When ordered Sc0.5In0.5N (Cmmm, no. 65) (1:1 superlattice) is calculated with HSE06, the mean interatomic distance between scandium and its 4 nearest neighbouring atoms is 2.100 Å.